Calculated properties

3R-CuRhO2 was studied in HSE06, where its magnetic moment per atom equals 0.00 μB per atom.

Within r2SCAN+rVV10, AgInSe2 (No. 166) is found to have a heat of formation of -0.48 eV/atom. Experimentally, AgInSe2 (I-42d) has a formation enthalpy of -241.8 kJ/mol.

Within r2SCAN+rVV10, MgPdO3 (No. 12) is found to have a magnetic moment per atom of 0.00 μB per atom.

Within r2SCAN, CuAlTe2 (I-42d) is found to have a cell volume per atom of 27.4 Å³ per atom.

Within PBE0, Li6TaTe4I3 (No. 146) is found to have a theoretical energy gap of 3.40 eV.

Within Boltzmann transport at a constant relaxation time (r2SCAN's bands fitted to HSE06's, with spin-orbit coupling), ordered Hg0.5Cd0.5Te (No. 160) (temperature: 300, bands: hse06, doping: 20) is found to have a maximum p-type power factor at 300 K (τ = 10 fs) of 4.9 μW/(cm K²), a p-type PF_max (best axis, 300 K, τ = 10 fs) of 5.0 μW/(cm K²) and a ratio of the maximum p-type power factor along the best axis to the worst-axis power factor at the same carrier concentration and 300 K of 1.1.

Within r2SCAN, NiPt7Si8 (Pm) is found to have a modulus of rigidity (G) of 79 GPa and an E of 207 GPa.

Within r2SCAN, Sr3Ta2O8 (No. 15) is found to have a magnetic moment per atom of 0.00 μB per atom.